First-principles data

r²SCAN+rVV10 run on bare NiSi (010) substrate (Pnma axes, b < a, c), C atom (bonded to 3 H and C; 2.9 Å above the adsorbate-free surface's top heavy atom; one of 2 alike) of intact adsorbed SiH2(NEt2)2, coverage 0.44 per nm² (remark: the thin slab distorts; the surface is metastable, as it has a lower form) finished: shortest C–H bond length = 1.09 Å, C-H bond length (max) = 1.10 Å, r(C-C) = 1.52 Å
r²SCAN+rVV10 run on Mo(110) (clean surface), C atom (bonded to 3 H and N; C-N 1.47 Å; one of 7 alike) of intact adsorbed Mo(NMe2)4, coverage 0.89 per nm² (remark: partly dissociated, with a bond stretched by over 18%) finished: shortest C–H bond length = 1.10 Å, C-H bond length (max) = 1.11 Å, vertical position with respect to the top non-H surface atom prior to adsorption = 2.7 Å
r²SCAN+rVV10 run on Co(0001) (clean surface), C atom (bonded to 2 H and C, and to 2 Co of the surface) of intact adsorbed AlEt3, coverage 1.19 per nm² (remark: partly dissociated, with a bond stretched by over 18%; at best metastable, as a reacted form is lower) finished: shortest C–H bond length = 1.11 Å, C-H bond length (max) = 1.14 Å, r(C-C) = 1.53 Å, shortest C–Co bond length to the surface = 2.12 Å, longest C–Co(surf) bond length = 2.36 Å, vertical position with respect to the top non-H surface atom prior to adsorption = 2.0 Å
r²SCAN+rVV10 run on AlN(0001) slab with a mixed top termination of 75% Al–NH2 and 25% Al–NH3, C atom (bonded to 3 H and C; one of 3 alike) of intact adsorbed AlEt3, coverage 1.00 per nm² (remark: the slab has an unscreened polarization field) finished: shortest C–H bond length = 1.09 Å, C-H bond length (max) = 1.10 Å, r(C-C) = 1.53 Å, vertical position with respect to the top non-H surface atom prior to adsorption = 3.1 Å
r²SCAN+rVV10 run on Ru(0001) (clean surface), C atom (bonded to 2 H and 2 C, and to Ru of the surface) of intact adsorbed CpH, coverage 0.99 per nm² finished: shortest C–H bond length = 1.10 Å, C-H bond length (max) = 1.14 Å, r(C-C) = 1.52 Å, adsorbate–substrate bond distance d(C–Ru) = 2.60 Å, vertical position with respect to the top non-H surface atom prior to adsorption = 2.5 Å
r²SCAN+rVV10 run on bare InAs(110), C atom (in C2H5Zn; bonded to 2 H, C and Zn) of the adsorbed product of the step ZnEt2 → ZnEt* + Et*, coverage 0.64 per nm² (remark: the product may have lower forms) finished: shortest C–H bond length = 1.09 Å, C-H bond length (max) = 1.10 Å, r(C-C) = 1.53 Å, C-Zn bond distance = 1.94 Å, vertical position with respect to the top non-H surface atom prior to adsorption = 1.9 Å
r²SCAN+rVV10 run on W(110), with half a layer of O in threefold hollows (2×1), C atom (in CH3; bonded to 3 H, and to 3 W of the surface) of the adsorbed product of the step AlMe3 → AlMe2* + Me*, coverage 0.88 per nm² (remark: the product may have lower forms) finished: shortest C–H bond length = 1.10 Å, C-H bond length (max) = 1.11 Å, shortest C–W bond length to the surface = 2.26 Å, longest C–W(surf) bond length = 2.73 Å, vertical position with respect to the top non-H surface atom prior to adsorption = 0.7 Å
r²SCAN+rVV10 run on hydroxylated monoclinic ZrO2(-111) surface (4.5 bridging OH/nm²), C atom (bonded to 3 H and C; one of 2 alike) of intact adsorbed Hf(MeCp)2Me(OMe), coverage 0.75 per nm² finished: shortest C–H bond length = 1.09 Å, C-H bond length (max) = 1.10 Å, r(C-C) = 1.49 Å, vertical position with respect to the top non-H surface atom prior to adsorption = 1.8 Å
r²SCAN+rVV10 run on clean β-Ga2O3(010) surface, C atom (in C2H5Zn; bonded to 2 H, C and Zn) of reacted ZnEt2 (split into C2H5Zn (on Ga and O) and C2H5 (on Ga)), coverage 0.73 per nm² (remark: the surface is metastable, as it has a lower form; other products may be lower) finished: shortest C–H bond length = 1.10 Å, C-H bond length (max) = 1.11 Å, r(C-C) = 1.53 Å, C-Zn bond distance = 1.99 Å, vertical position with respect to the top non-H surface atom prior to adsorption = 2.1 Å
r²SCAN+rVV10 run on fluorinated monoclinic HfO2(-111) surface (18.3 F/nm²), C atom (bonded to 3 H and C; C-C 1.52 Å) of intact adsorbed Hf(NEtMe)4, coverage 0.76 per nm² (remark: the surface is metastable, as it has a lower form; a bond of the surface opens) finished: shortest C–H bond length = 1.09 Å, C-H bond length (max) = 1.10 Å, vertical position with respect to the top non-H surface atom prior to adsorption = 2.4 Å
r²SCAN+rVV10 run on 0.25 ML O(fcc)/Ir(111)-(2×2), C atom (bonded to 3 H and O; one of 4 alike) of intact adsorbed Ti(OMe)4, coverage 0.98 per nm² (remark: a bond of the surface opens) finished: shortest C–H bond length = 1.09 Å, C-H bond length (max) = 1.10 Å, C-O bond distance = 1.42 Å, vertical position with respect to the top non-H surface atom prior to adsorption = 1.7 Å
r²SCAN+rVV10 run on clean C54-TiSi2(001), C atom (in C3H9Si; bonded to 3 H and Si; one of 2 alike) of reacted SiMe3(OMe) (split into C3H9Si (on Si and Ti) and CH3O (on Ti)), coverage 0.64 per nm² (remark: the thin slab distorts; the surface is metastable, as it has a lower form; other products may be lower) finished: shortest C–H bond length = 1.09 Å, C-H bond length (max) = 1.10 Å, C-Si bond distance = 1.89 Å, vertical position with respect to the top non-H surface atom prior to adsorption = 3.2 Å
r²SCAN+rVV10 run on clean InP(110), C atom (in C2H6N; bonded to 3 H and N; one of 2 alike) of the adsorbed product of the step Ti(NMe2)4 → Ti(NMe2)3* + NMe2*, coverage 0.68 per nm² (remark: the product may have lower forms) finished: shortest C–H bond length = 1.09 Å, C-H bond length (max) = 1.10 Å, C-N bond distance = 1.44 Å, vertical position with respect to the top non-H surface atom prior to adsorption = 2.1 Å
r²SCAN+rVV10 run on bare Ge(100) in the p(2×2) buckled-dimer reconstruction, C atom (in C2H6N; bonded to 3 H and N; one of 2 alike) of the adsorbed product of the step Ta(NMe2)5 → Ta(NMe2)4* + NMe2*, coverage 0.78 per nm² (remark: the product may have lower forms) finished: shortest C–H bond length = 1.09 Å, C-H bond length (max) = 1.11 Å, C-N bond distance = 1.45 Å, vertical position with respect to the top non-H surface atom prior to adsorption = 2.0 Å
r²SCAN+rVV10 run on Ti(0001) (clean surface), C atom (in C2H6N; bonded to 3 H and N) of reacted SiMe2(NMe2)2 (split into C4H10NSi (on Ti), 2 × H (on Ti) and C2H6N (on Ti)), coverage 0.84 per nm² (remark: other products may be lower) finished: shortest C–H bond length = 1.09 Å, C-H bond length (max) = 1.10 Å, C-N bond distance = 1.47 Å, vertical position with respect to the top non-H surface atom prior to adsorption = 2.9 Å
r²SCAN+rVV10 run on TiN(111), with a full layer of O in the places of the next N, and H on one O in three, C atom (in C2H6Al; bonded to 3 H and Al; C-Al 1.99 Å) of the adsorbed product of the step O-H* + AlMe3 → O-AlMe2* + CH4, coverage 1.08 per nm² (remark: an idealized termination; the product may have lower forms) finished: shortest C–H bond length = 1.09 Å, C-H bond length (max) = 1.10 Å, vertical position with respect to the top non-H surface atom prior to adsorption = 2.5 Å
r²SCAN+rVV10 run on amorphous SiO2 with 4.1 OH groups/nm², C atom (in a molecule with no bond to the surface; bonded to 3 H and N) of intact adsorbed HNEtMe, coverage 0.69 per nm² (remark: one small patch, and a learned potential made the glass; the surface is metastable, as it has a lower form; at best metastable, as a reacted form is lower) finished: shortest C–H bond length = 1.09 Å, C-H bond length (max) = 1.10 Å, C-N bond distance = 1.47 Å, vertical position with respect to the top non-H surface atom prior to adsorption = 0.6 Å
r²SCAN+rVV10 run on amorphous InGaZnO4 with 6.9 OH groups/nm², C atom (in C4H13HfN2O; bonded to 3 H and N; one of 4 alike) of the adsorbed product of the step O-Hf(NMe2)3* + H2O → O-Hf(NMe2)2(OH)* + HNMe2 (earlier: Hf(NMe2)4 binds at O-H and loses NMe2 as HNMe2), coverage 0.86 per nm² (remark: one small patch, and a learned potential made the glass; the surface is metastable, as it has a lower form; the product may have lower forms) finished: shortest C–H bond length = 1.09 Å, C-H bond length (max) = 1.10 Å, C-N bond distance = 1.45 Å, vertical position with respect to the top non-H surface atom prior to adsorption = 2.8 Å